DFT results

crystal  symmetry  method  result
Na2P3  Fmmm  r2SCAN meta-GGA  energy of formation -0.4 eV/atom
triclinic C14H28N2O12Zn  No. 2  r2SCAN+rVV10  elastic constant (C45) 6.6 GPa; elastic constant (C46) -5.2 GPa; elastic constant (C56) -2.7 GPa